Calculations on the anti-phase boundary on the (110) plane in CdTe in #216 (after lateral rigid-body translation from the ideal structure, 2% in-plane biaxial tensile strain) with PBEsol on r²SCAN geometries (remark: not checked against measurements) yield a fault energy per unit area of 846 mJ/m².